Computed values

## triclinic AgCuO10Se4 (P-1)
HISS results
theoretical minimum vertical band gap: 2.622 eV
maximum local spin moment: 0.775 μB

## orthorhombic Au3Se2TaTe2 (Cmm2)
DFT (PBEsol) results
remark: doubtful
static relative permittivity: 10

## cubic HfMg2O4 (Fd-3m)
r2SCAN meta-GGA results
minimum optical phonon frequency ω_min at the Γ point (imaginary modes negative): 125.8 cm-1
average lattice thermal conductivity at room temperature: 19.47 W m-1 K-1
mean κ_lat of the monoisotopic crystal at room temperature: 19.76 W m-1 K-1

## orthorhombic ordered Sr0.5Ca0.5Ag (Amm2)
DFT-LDA results
ΔE_f: -0.3 eV per atom

## orthorhombic AsCdPPb (I212121)
PET-OMAD-S (machine-learned potential) results
incompressibility: 50 GPa

## ZrPtSn (P-62m)
DFT (PBEsol) results
mean atomic volume: 19 Å³ per atom

## monoclinic InRb2SbTe4 (P2/m), lattice fixed to that of Rb2YSbTe4
DFT (PBEsol) results
remark: doubtful
static relative permittivity: 29

## orthorhombic BaCa2SrTe6Zn2 (Amm2)
r2SCAN meta-GGA results
⟨ε_∞⟩: 6.403
n_avg (long-wavelength limit, mean over directions): 2.530

## hexagonal FeNi5 (P-62m)
HISS results
mean atomic volume: 11 Å³ per atom

## cubic TiW (Fd-3m)
MS-B86bl results
mean atomic volume: 16 Å³ per atom

## MgAg2SnS4 (I-42m)
r2SCAN meta-GGA results
remark: without LO-TO splitting
ω_max(Γ): 341 cm-1

## tetragonal AgBGeO4 (I-4)
r2SCAN meta-GGA results
mean atomic volume: 12 Å³ per atom